Simulation summary

Formula & Space group & System & Functional & Remark & E$_{form}$ [eV] \\
\hline
PtCuAl$_{4}$ & I422 & neutral aluminum vacancy (V$_\text{Al}$), 24-atom supercell, referenced to the pure elements & BLYP & doubtful: it includes the strain energy of another functional's geometry & 0.79 \\
HfZr$_{5}$N$_{6}$ & P$\bar{6}$m2 & neutral nitrogen vacancy (V$_\text{N}$) (site 2 of 3), 36-atom supercell, referenced to the pure elements & PET-OMat-S (machine-learned potential) & - & 3.35 \\
ordered In$_{0.5}$Ga$_{0.5}$P$_{0.5}$As$_{0.5}$ & R3m & neutral antisite arsenic on the indium sublattice (As$_\text{In}$), biaxial ε$_{∥}$ = -0.75%, (0001) plane in the ordered lattice's basis, cell size 28 atoms, μ$_{i}$ at pure-element values & PBE+D3(BJ) & doubtful: it includes the strain energy of another functional's geometry & 1.74 \\
GeSi$_{2}$N$_{4}$ & I$\bar{4}$2d & neutral antisite germanium on the silicon sublattice (Ge$_\text{Si}$), 28-atom supercell, referenced to the pure elements & DFT-r2SCAN & doubtful: it includes the strain energy of another functional's geometry & 2.43 \\
SrAl$_{4}$ & I4/mmm & neutral aluminum vacancy (V$_\text{Al}$) (4-fold site), Sr-rich environment, 25 atoms per supercell & AM05 & - & 0.69 \\
niobium disulphide & - & neutral sulfur vacancy (V$_\text{S}$) in a sheet, S-rich environment, 36 atoms per supercell & optB88-vdW & doubtful: it includes the strain energy of another functional's geometry & 2.23 \\
CrSiTe3 & - & neutral Si-on-Cr antisite in a sheet, 30-atom cell, from the pure elements & DFT-PBE & doubtful: it includes the strain energy of another functional's geometry & 0.92 \\
ordered Si$_{0.5}$Sn$_{0.5}$ & P3m1 & neutral silicon self-interstitial (Si$_\text{i}$), Si-rich environment, 24 atoms per supercell & revPBE & doubtful: it includes the strain energy of another functional's geometry & 3.38 \\
cerium(IV) oxide & I4$_{1}$/amd & neutral interstitial fluorine atom (F$_\text{i}$), Ce-rich environment, 30 atoms per supercell & r2SCAN+D3(BJ)-ATM & doubtful: it includes the strain energy of another functional's geometry & -1.00 \\
ordered InP$_{0.75}$Sb$_{0.25}$ & P$\bar{4}$3m & neutral indium vacancy (V$_\text{In}$), 32-atom supercell, referenced to the pure elements & DFT (LDA) & doubtful: it includes the strain energy of another functional's geometry & 3.06 \\
LaIn3 & Pm-3m & neutral La-on-In antisite, 32-atom cell, La-rich & PET-MAD-S 1.6 (machine-learned potential) & - & -0.55 \\
VTaC$_{2}$ & P4/mmm & neutral antisite vanadium on the tantalum sublattice, 32-atom supercell, referenced to the pure elements & r2SCAN+D3(BJ)+SOC & - & 0.27 \\
InGa2Bi3 & P3m1 & neutral In vacancy, 24-atom cell, from the pure elements & revPBE & doubtful: it includes the strain energy of another functional's geometry & 0.69 \\
TiTaAl$_{6}$ & Cmmm & neutral aluminum vacancy (V$_\text{Al}$) (site 1 of 3), 32-atom supercell, referenced to the pure elements & PET-OMAD-S (machine-learned potential) & - & 2.00 \\
pyrite palladium diselenide & - & neutral selenium vacancy (V$_\text{Se}$), Pd-rich environment, 24 atoms per supercell & DFT (LDA) & doubtful: it includes the strain energy of another functional's geometry & 1.03 \\
Sc3AlN4 & R-3m & neutral N vacancy (next to 3 Al and 3 Sc), 32-atom cell, from the pure elements & DFT-PBEsol & - & 3.18 \\
SnSi7 & P-43m & neutral Sn-on-Si antisite (next to 4 Si), 32-atom cell, Si-rich & DFT-PBE & - & -0.26 \\
ordered Cd$_{0.5}$Zn$_{0.5}$Se$_{0.5}$Te$_{0.5}$ & Cm & neutral antisite zinc on the cadmium sublattice (Zn$_\text{Cd}$) (site 2 of 3), 24-atom supercell, referenced to the pure elements & SevenNet-0 (machine-learned potential) & - & -0.01 \\
CaCoAuAl$_{9}$ & P$\bar{6}$m2 & neutral antisite cobalt on the aluminum sublattice (Co$_\text{Al}$) (10-fold site), 24-atom supercell, referenced to the pure elements & SevenNet-0 (machine-learned potential) & - & -0.36 \\
ScInSi$_{2}$O$_{7}$ & C2 & neutral oxygen vacancy (V$_\text{O}$) (site 1 of 4), 33-atom supercell, referenced to the pure elements & MACE-MPA-0 (machine-learned potential) & - & 6.15 \\
BN & Cmc21 & neutral B interstitial, under +1% of biaxial strain in the (11-20) plane, 32-atom cell, N-rich & DFT-PBE & doubtful: it includes the strain energy of another functional's geometry & 13.77 \\
CdZn3S2Se2 & P3m1 & neutral Cd vacancy, 32-atom cell, from the pure elements & MACE-MPA-0+D3(BJ) (machine-learned potential) & - & 2.85 \\
MgScSe$_{2}$I & I$\bar{4}$m2 & neutral iodine vacancy (V$_\text{I}$), 25-atom supercell, referenced to the pure elements & PET-OMat-S+D3(BJ) (machine-learned potential) & - & 2.89 \\
KLiHfN2 & Pmm2 & neutral Li vacancy, 30-atom cell, from the pure elements & DFT (LDA) & doubtful: it includes the strain energy of another functional's geometry & 3.16 \\
Zr$_{2}$InC MAX phase & - & neutral antisite zirconium on the indium sublattice (Zr$_\text{In}$), 32-atom supercell, referenced to the pure elements & DFT-PBEsol & - & 1.40 \\
ordered Si$_{0.5}$Ge$_{0.25}$Sn$_{0.25}$ & P$\bar{4}$m2 & neutral tin vacancy (V$_\text{Sn}$), 32-atom supercell, referenced to the pure elements & r2SCAN+rVV10 & doubtful: it includes the strain energy of another functional's geometry & 3.40 \\
GeSb$_{2}$Se$_{2}$Te$_{2}$ & R3m & neutral selenium vacancy (V$_\text{Se}$) (next to 3 Sb), 28-atom supercell, referenced to the pure elements & rev-vdW-DF2 & - & 1.51 \\
GaAlO3 & Cm & neutral Al vacancy (6-fold site), 30-atom cell, from the pure elements & MACE-MPA-0 (machine-learned potential) & - & 12.57 \\
ordered Sn$_{0.5}$Si$_{0.25}$Ge$_{0.25}$O$_{2}$ & Immm & neutral oxygen vacancy (V$_\text{O}$) (next to 1 Ge, 1 Si and 1 Sn), 24-atom supercell, referenced to the pure elements & DFT-PBE & doubtful & 3.52 \\
galena (lead sulphide) & - & neutral sulfur vacancy (V$_\text{S}$), S-rich environment, 54 atoms per supercell & revTPSS & doubtful: it includes the strain energy of another functional's geometry & 2.15 \\
alpha-Bi$_{2}$SeO$_{5}$ & - & neutral oxygen vacancy (V$_\text{O}$) (site 5 of 6), 32-atom supercell, referenced to the pure elements & rVV10 & - & 2.50 \\
Cu$_{2}$ScAlO$_{4}$ & P2/m & neutral aluminum vacancy (V$_\text{Al}$), 32-atom supercell, referenced to the pure elements & PET-OMat-S (machine-learned potential) & - & 7.94 \\